DFT results

Crystal, Case, Method, Remark, ¹⁷O quadrupolar coupling constant C_Q [MHz]
am-InGaZnO₄, "O atom (bonded to 1 In, 1 Ga and 1 Zn; 2.50 Å from the defect) at an O vacancy holding two H (charge 0; as two H on metals; the missing O was bonded to 2 In, 1 Ga and 1 Zn; nearest metals In at 2.1 Å, Zn at 2.2 Å, Ga at 2.3 Å, In at 2.6 Å and Zn at 3.0 Å)", HSE06 on r²SCAN geometries, such values missed their lab check; a learned potential made the glass, 4.09